DFT (r2SCAN) gives Ce3Nd4PmN8 in R-3m a mean atomic volume of 16.7 A^3/atom.
r2SCAN+U gives Sr2GaMoO6 in P21/c a mean atomic volume of 12.1 A^3/atom.